r²SCAN gives the Hf$_4$NbN$_5$ (01$\bar{1}$8) surface in R$\bar{3}$m, no. 166 a surface energy of 1.84 J/m2.